According to r2SCAN, Bi2BrNdO4 (P4/mmm) has a highest polar longitudinal frequency of 522 cm-1.